We ran DFT (r2SCAN) on AgMg2AlSe4 in I-42m and found that its r2SCAN high-frequency relative permittivity is 5.05.